DFT results

At the r²SCAN+D3(BJ) level, H substituting for O (site 2 of 2) in YBiV2O8 (I-4m2) (12.5% H) (remark: doubtful: differences from other cells or methods may come from unequal k-meshes, smearings or other settings) shows a largest spin moment on one atom of 0.692 μB.

According to r2SCAN meta-GGA, Gd12AsO17 (P31m, No. 157) has a largest spin moment on one atom of 6.952 μB.

According to r2SCAN meta-GGA, the (100) surface of GdTe2 (P4/nmm) (8.8 Å film) has a largest spin moment on one atom of 6.795 μB.

At the TASK level, In12Ga3SiN14 (I-4, No. 82) shows a largest spin moment on one atom of 0.180 μB.

According to DFT-LDA, As substituting for Se in Ca2SeTe (P4/mmm) (10% As) (remark: doubtful: differences from other cells or methods may come from unequal k-meshes, smearings or other settings) has a largest spin moment on one atom of 0.145 μB.

According to HSE06 hybrid DFT, the (101) surface of FeIn2Se4 (I-42m) (10.3 Å film) has a largest spin moment on one atom of 3.508 μB.

At the HSE12 level, MnCu3Te4 (P-43m, No. 215) shows a largest spin moment on one atom of 4.114 μB.

According to r2SCAN meta-GGA, VRe2O8 (P-3m1, No. 164) has a largest spin moment on one atom of 2.187 μB.